First-principles data

HfN in Fm3̄m, no. 225, Sb diffusion by exchange with a vacancy, substituting for Hf, as a complex with a vacant Hf site by optB86b-vdW on r2SCAN geometries (remark: not checked against measurements; activation energies built on it missed their lab check) -> 3D migration barrier 4.49 eV, maximum saddle-point energy of the dopant-moving jumps, with the lowest dopant–vacancy pair as zero 4.67 eV
the reaction ZrCp2Cl* + AlH3Cl* → ZrHCp2Cl* + AlH2Cl* on Al-terminated D023-ZrAl3(110) by harmonic transition-state theory on rev-vdW-DF2 (remark: this method missed its lab check on barriers; the path may rise further; the barrier may be far too high, as the path may not begin at the reactant's lowest pose; only an estimate, as no saddle converged; further bonds break past the saddle) -> lg(kf/s⁻¹) at 200 °C, site-normalised, unit coverages 5.6, lg(kf/s⁻¹) at 300 °C, site-normalised, unit coverages 6.9, lg(kf/s⁻¹) at 400 °C, site-normalised, unit coverages 7.8, log10 of the reverse reaction rate per site in s⁻¹ at unit coverages and 300 °C 2.6
hydroxylated α-cristobalite SiO₂(101) (single silanols, 4.9 OH/nm²), reaction O-SiH2(NEt2)* + NH2 → O-SiH2(NEtCHMe)* + NH3 (hydrogen abstraction by a radical; following O-H* + SiH2(NEt2)2 → O-SiH2(NEt2)* + HNEt2; the grafted Si is bonded to one O of the surface), 1.63 nm² supercell by HSE06-D3(BJ)//r2SCAN+rVV10 with a CCSD(T) cluster correction (remark: not checked against measurements) -> E_ads before reaction (negative = bound) -0.39 eV
aqueous conversion of [Mn(C3H2O4)(OH)(H2O)3]⁻ (trigonal bipyramidal, sextet, ligand bound by 1 carboxyl O) to [Mn(C3H2O4)(OH)(H2O)]⁻ (tetrahedral, sextet, ligand bound by 2 carboxyl O), balanced by liquid water; ligand, in any protonation state: malonate by r2SCAN-D4/SMD//B3LYP-D4 with no outer waters (remark: not checked against measurements) -> standard free energy change ΔG° at 25 °C -9.3 kJ/mol
cleavage of the Si–Si bond in the Si cluster model SiHF₂-SiH₃ by aqueous NH₂O⁻, 3 extra explicit H2O, [etchant] = 1 M, associative pathway by ωB97M-V/SMD//B3LYP-D4 (remark: this method missed its lab check) -> Gibbs energy change from the separated reactants to the first intermediate (adduct) at 25 °C -65.0 kJ/mol, relative Gibbs energy of the adduct INT2 (25 °C, separated reactants as zero) -16.2 kJ/mol, Gibbs free energy of the third intermediate (adduct) relative to the separated reactants at 25 °C -35.7 kJ/mol, Gibbs energy of the fourth transition state relative to the separated reactants (Si-Si breaks, 25 °C) -23.3 kJ/mol, G(INT4) − G(separated reactants), bond broken, new group on the center, 25 °C -58.8 kJ/mol, Gibbs energy of the hydrogen-transfer transition state TS5 referenced to infinitely separated reactants at 25 °C -54.9 kJ/mol
the aqueous cleavage of the Si-H bond of Si(OSiH3)(SiH3)2-H (a cluster model of silicon's native oxide) by water (helped by H3PO4), 3 further explicit waters, etchant at 1 mol/L, an alternative to the lowest path found, associative path by ωB97M-V/SMD//B3LYP-D4 (remark: this method missed its lab check) -> largest free energy barrier at 25 °C measured from the reactants or any preceding minimum 107.5 kJ/mol
amorphous-phase Ga₂O₃, H atom (neighbours Ga at 1.69 Å (which has 3 O), Ga at 1.79 Å (3 O); nearest O at 2.66 and 2.82 Å) at an O vacancy holding one H (charge +1; as H on metal; the missing O was bonded to 3 Ga; nearest metals Ga at 1.7 Å, Ga at 1.9 Å, Ga at 2.8 Å, Ga at 2.9 Å and Ga at 3.2 Å) by LAK on r2SCAN geometries (remark: such values missed their lab check, which had only other elements; a learned potential made the glass) -> ²H C_Q 0.068 MHz, EFG tensor asymmetry 0.37
monoclinic HfO₂ in P2₁/c, no. 14, Si–Si defect pair (Si(Hf)–Si(Hf)), charge +1, spin 1/2, about C1 symmetry, nucleus: Hf with 7 O at 2.03 to 2.27 Å, 3.39 Å from the atom with the most spin by r2SCAN on HSE06 geometries (remark: the isotropic part lacks core polarization) -> A_iso(¹⁷⁷Hf) -8.32 MHz, dipolar ¹⁷⁷Hf hyperfine coupling constant T (A∥ = a_iso + 2T) 0.75 MHz
AlAs in F4̄3m, no. 216, sulfur on the arsenic sublattice at the As-core 30° Shockley partial dislocation, Burgers vector 1/6⟨112⟩, line along ⟨110⟩, glide plane (111), core structure: glide set, with its core atoms paired along the line, one defect per 16.1 Å of line by r2SCAN meta-GGA -> nearest-neighbor distance of S in bulk, q = +1 2.47 angstrom, q_Löwdin(S), bulk, defect charge +1 -0.24 e
antipolar o-ZrO₂ (Pbca) with 6.25% of cation sites occupied by La and 6.25% by Nb, in-plane cell vectors of the polar phase's (001) plane scaled by 0% biaxial strain, own orientation of lowest energy, one special quasi-random Zr₂₈La₂Nb₂O₆₄ cell by DFT-LDA (remark: not checked against measurements) -> ΔE vs. polar Pca21 film -11.5 meV per formula unit
HfZrO₄ in Pc, no. 7, substitutional Y impurity at the Zr site, polar orthorhombic phase, Hf and Zr in alternate (001) planes, charge 0, spin 1/2, about C1 symmetry, nucleus: Hf with 7 O at 2.05 to 2.21 Å, 2.16 Å from the atom with the most spin by DD-PBE0 on HSE06 geometries (remark: a lower, rearranged state exists; the isotropic part lacks core polarization) -> A_iso(¹⁷⁷Hf) -19.8 MHz, dipolar ¹⁷⁷Hf hyperfine coupling constant T (A∥ = a_iso + 2T) 0.66 MHz
diffusion of the interstitial N along the coincidence interface of tetragonal MoSi2(110) with Ti-terminated TiN(111), matched at 4:9 surface cells, rotated by 0.1°, TiN strained by 0.9% and 0.6% by r2SCAN meta-GGA (remark: this method missed its lab check; an idealized interface) -> diffusion barrier along [1̄11] 1.96 eV, in-plane hopping barrier perpendicular to [1̄11] 1.96 eV, excess migration barrier over bulk for the easiest direction 1.00 eV, migration barrier in the easiest direction minus the bulk's, plus the segregation energy -2.81 eV
amorphous-phase In₂O₃, O atom (bonded to 3 In; to 4 In without the defect; 3.25 Å from the defect) at interstitial H (charge +1; as a hydroxyl; nearest metals In at 2.5 Å, In at 2.6 Å, In at 2.7 Å, In at 2.8 Å and In at 3.0 Å) by HSE06 on r2SCAN geometries (remark: such values missed their lab check; a learned potential made the glass) -> ¹⁷O quadrupolar coupling constant C_Q 2.88 MHz
zircon-type ZrSiO₄, interstitial Pt by HSE06 hybrid DFT (remark: a further charge may be stable; a lower state may be missing; a charge may not be stable; the carriers may be the host's own; this method missed its lab check) -> lowest stable charge state q -3 e
a shorted capacitor of polar (Pca21) HfO2 (111) between Ru(0001) electrodes, 6 cation planes thick, hcp Ru strained to fit the film, abrupt single-domain model, polarization counted from cubic fluorite, polarized from bottom to top, with one O vacancy just under cation plane 3 from the bottom (by its place in the cubic fluorite), on a site that is threefold in the bulk, one per 45 Å², neutral cell by r2SCAN+rVV10 (remark: not checked against measurements) -> energy of vacancy formation (uncorrected, O₂ reservoir at 0 K) 6.89 eV, defect-to-bottom-electrode electron transfer (Bader, electrode atoms only) 0.14, Bader electron transfer from the defect to the top electrode atoms 0.08
oxidation of the Si-Si bond of SiF-Si by HO₂⁻ in water, at a corner of a ten-atom silicon cage capped with H as on a (111) face (cluster model), stepwise oxidation mechanism, 3 additional explicit waters, etchant concentration 1 mol/L by ωB97M-V/C-PCM//B3LYP-D4 (remark: this method missed its lab check; no saddle was found, so a constrained structure stands in for it) -> Gibbs free energy of the first transition state (Si-O bond formation) relative to the separated reactants at 25 °C 34.4 kJ/mol